The Cd-Sc pair (Cd_Ga–Sc_Ga) in GaN (charge 0, spin 1/2, about Cs symmetry, nucleus: Ga with 4 N at 1.93 to 1.95 Å, 1.95 Å from the atom with the most spin) was studied in r²SCAN on HSE06 geometries, where its ⁶⁹Ga nuclear quadrupole coupling eQV_zz/h equals 12.6 MHz and its spin density integrated over the atom's Voronoi cell equals -0.005 electrons.